Calculated properties

We ran r2SCAN with half a core hole on an O atom (neighbours Ga at 1.82 Å (which has 4 O), Zn at 1.98 Å (5 O), In at 2.14 Å (4 O); 2.4 Å from the defect) at an O vacancy (charge 0; the missing O was bonded to 1 In and 2 Ga; nearest metals Ga at 1.6 Å, In at 1.7 Å, Ga at 2.5 Å, Zn at 3.0 Å and Ga at 3.5 Å) in amorphous InGaZnO4 with a low mass density of 5.53 g cm⁻³ (1 eV broadening, energy scale calibrated to ZnO's measured peak) (remark: such values missed their lab check; a learned potential made the glass) and found that its rising-edge energy at 0.25 Mb in the O K-edge absorption spectrum is 531.75 eV, its intensity-weighted mean energy of the O K-edge absorption (528–548 eV) is 538.50 eV, its O K-edge XANES peak energy (peak 1 of 2) is 535.2 eV and its position of the 2nd of 2 oxygen K-edge absorption peaks is 538.0 eV.